CdCl2 (cadmium chloride) (space group R-3m, rhombohedral), ultrathin sheet, 1 monolayer by PBE+D3(BJ) => ionization energy 8.0 eV